Calculated properties

1. β1-Cu3Al in No. 225: DFT-r2SCAN net magnetic moment 0.0 μB/atom
2. TlCrO3 in Pnma: DFT-HSE06 volume 11 Å³/atom
3. FeTi3S6 in P-31c: PBEsol+DMFT at 600 K with a fixed double counting magnetic ions' share of the states at the poorer edge of the gap by DMFT, taken as 0 if there is no gap or a wide band sets it 0.00 %, mean lasting moment of the Fe atoms by DMFT 3.03 μB
4. Zr2FeCo3 in No. 166: revTPSS volume 13 Å³/atom
5. Rb2SiCl6 in No. 225: r²SCAN+rVV10 density 2.97 g/cm³, energy above competing phases -9 meV/atom, cohesive energy 3.45 eV/atom
6. Sr2CuNiN2 in P21/m: DFT-r2SCAN computed band gap 0.3 eV
7. RbSrCl3 in No. 148: r²SCAN+rVV10 shear modulus 5 GPa, Young's modulus 14 GPa
8. Li2Cu5Si4O14 in No. 2: r²SCAN+U+rVV10 largest atomic moment 0.73 μB, magnetisation 0.00 T, lead of parallel spins over the best other order -6.3 meV per magnetic atom
9. ZrMnB4 in No. 55: DFT-r2SCAN net magnetic moment 0.0 μB/atom
10. LiNiSnO4 in No. 74: r²SCAN+U bulk modulus 115 GPa
11. sodium tetrathioarsenate in No. 114: r²SCAN+rVV10 volume 21 Å³/atom
12. cobalt(IV) oxide in No. 12: r²SCAN+U formation energy -0.9 eV/atom
13. Na2LiGaAs2 in Cmce: DFT-HSE06 Young's modulus 59.5 GPa, shear modulus 24 GPa, bulk modulus 36 GPa, universal index of elastic anisotropy 0.38
14. Sc3PtGe3 in No. 12: PBEsol+DMFT at 600 K with a fixed double counting, paramagnetic paramagnet's gap by DMFT 0.0 eV, mass enhancement by DMFT 1.00, electronic heat capacity coefficient γ by DMFT, per formula unit 7.8 mJ/(mol K²), largest instantaneous local moment along one axis by DMFT 0.91 μB, paramagnet's largest lasting local moment along one axis by DMFT 0.00 μB
15. Ca3Bi2O in No. 63: r²SCAN+rVV10 shear modulus 26 GPa, Young's modulus 65 GPa
16. ZrTaC2 in No. 166: DFT-r2SCAN bulk modulus 284 GPa